DFT results

Q: What does DFT (r2SCAN) give for La2PdCu6Al3 (space group P2/m)?
A: The 3d-projected electron count per Cu site in the occupied bands is 9.7, the Cu 3d-band center vs. EF (occupied states) is -3.24 eV, the 3p-projected electron count per Al site in the occupied bands is 2.5 and the Al 3p-band center vs. EF (occupied states) is -3.09 eV.

Q: What does DFT (r2SCAN) give for Sc4HfZr3 (space group C2/m)?
A: The average Bader volume of Sc is 15.4 Å^3, the average Bader volume of Hf is 35.1 Å^3 and the average Bader volume of Zr is 30.8 Å^3.

Task: estimate the DFT (r2SCAN) result for Ca3Ag8Ga3 (space group Immm).
Answer: shortest Ag–Ga bond length 2.63 Å and shortest Ca–Ag bond length 3.20 Å

Q: What does DFT (r2SCAN) give for Nb3GeC (space group Cmcm)?
A: The formation energy from the elements is -0.64 eV per atom.

Q: What does r²SCAN+SOC give for C22H28CuN2O10 (space group P-1)?
A: The mL(Cu) with the spin axis along [−0.86 −0.32 1] is 0.024 μ_B and the mL(Cu) with the spin axis along [1 0.08 0.65] is 0.026 μ_B.

Q: What does hybrid DFT (HSE06) give for RbCaUCl6 (space group P-31c)?
A: The calculated band-gap energy is 3.37 eV.

Q: What does r²SCAN+U give for Mn(VO)2(PO4)2 (space group P2_1/c)?
A: The average Bader volume of Mn is 9.8 Å^3, the average Bader volume of V is 7.2 Å^3, the average Bader volume of P is 2.8 Å^3 and the average Bader volume of O is 14.5 Å^3.

Q: What does r²SCAN+U give for RaLa2Fe2O7 (space group I4/mmm)?
A: The E(VB) − E(VB−1) in the spin channel of the valence-band maximum is 0.00 eV.

Task: estimate the DFT (r2SCAN) result for Ce2Fe12P7 (space group P-6).
Answer: magnetic moment per atom 0.01 μB per atom

Q: What does DFT (r2SCAN) give for Ca6ScS8 (space group Fm-3m)?
A: The 3d-projected local density of states at the Fermi level per eV per calcium atom is 0.060, the 3d-projected local density of states at the Fermi level per eV per scandium atom is 0.026 and the 3p-projected local density of states at the Fermi level per eV per sulfur atom is 0.91.

Task: estimate the r²SCAN+rVV10 result for C13H15CuN3O6S (space group P-1).
Answer: E above hull 196 meV/atom, E_coh 4.84 eV per atom and calculated density 1.90 g/cm3

Task: estimate the r²SCAN+rVV10 result for CdGeBi2 (space group I-42d).
Answer: real part of the dielectric function at 633 nm 9.6 and absorptive part ε2 of the complex permittivity for 633 nm light 12

Task: estimate the r²SCAN+U+rVV10 result for C22H34CoN2O20Zn (space group P-1).
Answer: incompressibility 30 GPa

Q: What does r²SCAN+rVV10 give for CsKRhCl6 (space group P312)?
A: The E above hull is 130 meV/atom, the E_coh is 3.12 eV per atom and the calculated density is 2.62 g/cm3.

Task: estimate the r²SCAN+rVV10 result for MnIn2Se3S (space group P1).
Answer: incompressibility 34 GPa

Q: What does DFT (r2SCAN) give for LuFe4Al8 (space group I4/mmm)?
A: The Lu-site Vzz is 7.64 ×10²¹ V/m², the lutetium electric field gradient (EFG) asymmetry parameter is 0.00, the size of the Lu NMR quadrupolar coupling CQ is 644 MHz, the highest-frequency Lu NQR line is 138 MHz, the Fe-site Vzz is -2.29 ×10²¹ V/m² and the iron electric field gradient (EFG) asymmetry parameter is 0.11.

Task: estimate the DFT (r2SCAN) result for Cs2AmF6 (space group P-3m1).
Answer: V/N 20.6 Å³/atom

Task: estimate the DFT (r2SCAN) result for Rh4Zn2SnGe (space group P4/mmm).
Answer: DOS at the Fermi level (SOC included) 0.30 per eV per atom

Task: estimate the hybrid DFT (HSE06) result for Fr2KGdCl6 (space group Fm-3m).
Answer: calculated band-gap energy 6.35 eV

Task: estimate the r²SCAN+U result for Pu2Cl2F3 (space group C2/m).
Answer: modulus of the Pu atomic spin moment with SO coupling 4.63 μ_B

Q: What does DFT (r2SCAN) give for Ba2Au5Ga2 (space group P4/mmm)?
A: The imaginary dielectric function ε2 (interband only) at 3 eV is 11 and the imaginary dielectric function ε2 (interband only) at 5 eV is 5.0.

Task: estimate the DFT (r2SCAN) result for the 155Gd Mössbauer spectrum of GdAg2 (space group I4/mmm).
Answer: Gd Mössbauer isomer shift with respect to a source in SmPd3 0.25 mm/s, Gd quadrupole coupling constant 0.10 mm/s, Gd-site Vzz 0.22 ×10²¹ V/m² and gadolinium electric field gradient (EFG) asymmetry parameter 0.30

Q: What does DFT (r2SCAN) give for NiPd2Se4 (space group C2/m)?
A: The average Bader charge of Ni is 0.47 e, the average Bader charge of Pd is 0.25 e and the average Bader charge of Se is -0.24 e.

Task: estimate the DFT (r2SCAN) result for Zr2PdAl6 (space group P-3m1).
Answer: calculated band-gap energy 0.00 eV